Computed values

breithauptite (NiSb) (P63/mmc), (10-11) surface, terminated by Ni over Sb; r2SCAN meta-GGA; vacuum work function: 4.39 eV
Ca3AlP3 (Pnma), O on P's site, site 4c at 0.1 0.25 0.88; HSE06 hybrid DFT; transition level ε(+1/0) measured from the VBM: 1.54 eV; transition level ε(+1/0) measured down from the CBM: 0.02 eV
Cr2.25Nb0.75B4 (Immm), random-alloy phase; r2SCAN meta-GGA; ΔEf: -0.44 eV atom⁻¹
C12H10Cl3N2Sb (P-1), (1-11) surface, ending in H (out of CH2) over HCl, H, H, half a plane of C4H2, C2Cl, CH (out of CH2) and C; r²SCAN+rVV10; surface energy σ: 0.17 J/m^2
AgAlCd2O4 (I-42m), Ag-on-Cd antisite defect; HSE06 hybrid DFT (remark: further charges may be stable); transition level ε(+1/0) measured from the VBM: 0.07 eV; transition level ε(+1/0) measured down from the CBM: 1.29 eV; transition level ε(0/-1) measured from the VBM: 0.70 eV; transition level ε(0/-1) measured down from the CBM: 0.66 eV
CuGeZr (Pnma), (001) surface, terminated by Cu over Ge; r2SCAN meta-GGA; scalar surface stress ½ Tr f (positive if tensile): 1.9 N/m
DyPS4 (I41/acd), Hf-on-Dy substitution, Wyckoff 8a (0, 0.25, 0.38), at the chemical potential limit that most favors the defect; r²SCAN with HSE06 band edges (remark: further charges may be stable); defect formation energy E^f for a mid-gap Fermi level: 1.13 eV
BaCuFSe (P4/nmm), F vacancy; r²SCAN with HSE06 band edges; number of unpaired spins in charge state +1: 0.00; number of unpaired spins in charge state 0: 1